Computed values

Crystal, Symmetry, Functional, Density [g/cm³], Mean distance to the nearest neighbour [Å], Lattice constant a [Å], Lattice constant c [Å], Mean distance from the Pt site to its 12 nearest neighbours [Å]
hexagonal CoPt5, P-62m, GGA-PBEsol, 19.70, 2.709, 4.724, 4.509, 2.740